Computed values

TaNb2C3(10-10) surface (P-3m1), film thickness 5.5 Å
functional: DFT-PBE
E_surf: 3.14 J/m²

GeMg2Se3 (P-3m1), (11-20) surface, 5.9 Å film
functional: DFT-PBEsol
E_surf: 0.86 J/m²

GeSi2N4 (P21/m), (100) surface, 13.5 Å film
functional: DFT-PBEsol
E_surf: 2.19 J/m²

CrMnAs2(010) surface (Pmc2_1), film thickness 12.2 Å
functional: DFT-PBEsol
E_surf: 2.31 J/m²

O3-NaCoO2 (R-3m), (11-20) surface, 8.7 Å film
functional: WC
remark: doubtful: it includes the strain energy of another functional's geometry
E_surf: 1.89 J/m²

NiAs-type CrSb(10-10) surface (P6_3/mmc), film thickness 10.3 Å
functional: DFT-PBEsol
E_surf: 1.17 J/m²

AgInTe2 (R3m), (11-20) surface, 9.3 Å film
functional: PET-MAD-S 1.6 (machine-learned potential)
E_surf: 0.20 J/m²

MgZnO2(11-20) surface (P3m1), film thickness 6.6 Å
functional: WC
remark: doubtful: it includes the strain energy of another functional's geometry
E_surf: 1.36 J/m²

wurtzite MgO(10-10) surface, film thickness 17.2 Å
functional: DFT (r2SCAN)
remark: doubtful: it includes the strain energy of another functional's geometry
E_surf: 1.50 J/m²
measured: MgO (Fm-3m): mean surface energy 1 J/m² (298 K, in vacuum)

Nb2O5(010) surface (Pmmn), film thickness 19.5 Å
functional: DFT-PBEsol
E_surf: 0.79 J/m²

fcc In(001) surface, film thickness 7.2 Å
functional: DFT-PBEsol
remark: doubtful: it includes the strain energy of another functional's geometry
E_surf: 0.45 J/m²
measured: In (I4/mmm): mean surface energy 0.674 J/m² (high temperature, near melting point)

Sb4SeTe5(010) surface (Cm), film thickness 4.2 Å
functional: DFT-PBEsol
E_surf: 0.26 J/m²

anatase-type ZrO2(110) surface (I4_1/amd), film thickness 7.1 Å
functional: DFT-PBE
remark: doubtful: it includes the strain energy of another functional's geometry
E_surf: 1.55 J/m²
measured: ZrO2 (amorphous): mean surface energy 0.7 J/m² (surface enthalpy, derived from calorimetric data)

cubic SrF2(110) surface (Fm-3m), film thickness 10.4 Å
functional: DFT-PBE
E_surf: 0.53 J/m²
measured: SrF2 (fluorite, Fm-3m): surface energy 0.356 J/m² (controlled cleavage)

beta-Sn3N4(0001) surface, film thickness 6.9 Å
functional: DFT-PBEsol
E_surf: 1.38 J/m²

CoAl (P-6m2), (11-20) surface, 6.8 Å film
functional: MEAM (force field)
E_surf: 1.97 J/m²

2H-ZnS(10-10) surface, film thickness 13.1 Å
functional: PET-OMAD-S+D3(BJ) (machine-learned potential)
E_surf: 0.74 J/m²

hexagonal MoP(11-20) surface, film thickness 6.4 Å
functional: CHGNet 0.3.0 (machine-learned potential)
E_surf: 1.16 J/m²

Ca4CTeI2 (C2/m), (010) surface, 10.4 Å film
functional: DFT-PBEsol
remark: doubtful: it includes the strain energy of another functional's geometry
E_surf: 0.56 J/m²

Ga4AlAs5(11-20) surface (Cm), film thickness 8.1 Å
functional: SevenNet-0+D3(BJ) (machine-learned potential)
E_surf: 0.80 J/m²

CaCo2As2(101) surface (I4/mmm), film thickness 3.7 Å
functional: DFT (r2SCAN)
remark: doubtful: it includes the strain energy of another functional's geometry
E_surf: 1.05 J/m²

Zn4S3Se(11-20) surface (P3m1), film thickness 3.8 Å
functional: PET-OMAD-S (machine-learned potential)
E_surf: 0.36 J/m²

rutile GeO2(100) surface (P4_2/mnm), film thickness 8.8 Å
functional: rigid-ion Morse (force field)
E_surf: 2.10 J/m²

CuZnSTe (R3m), (11-20) surface, 3.8 Å film
functional: MACE-MPA-0 (machine-learned potential)
E_surf: 0.25 J/m²

PtCu5(010) surface (C2/m), film thickness 11.8 Å
functional: DFT-PBE
E_surf: 1.44 J/m²

In2AlP2As(11-20) surface (P3m1), film thickness 4.2 Å
functional: DFT-PBE
E_surf: 0.44 J/m²

MgSiO3(100) surface (C2/m), film thickness 20.7 Å
functional: PET-OMat-S+D3(BJ) (machine-learned potential)
E_surf: 1.29 J/m²

TaNbCP (P-6m2), (11-20) surface, 6.1 Å film
functional: SevenNet-l3i5 (machine-learned potential)
remark: doubtful: the cells may differ in a second way, such as a distortion that only some of them made, so their differences needn't come from the stated change
E_surf: 0.72 J/m²

In4AlAs5(11-20) surface (R3m), film thickness 6.4 Å
functional: PET-MAD-S 1.6 (machine-learned potential)
E_surf: 0.65 J/m²

GaP(110) surface, film thickness 9.7 Å
functional: DFT-PBE
E_surf: 0.75 J/m²
measured: surface energy 1.9 J/m² (zinc-blende, (110) face)

AlCu(001) surface (Pmmn), film thickness 15.5 Å
functional: PBE+D4
remark: doubtful: it includes the strain energy of another functional's geometry
E_surf: 1.83 J/m²

SnSi3C4(11-20) surface (P3m1), film thickness 6.4 Å
functional: DFT-PBE
E_surf: 1.97 J/m²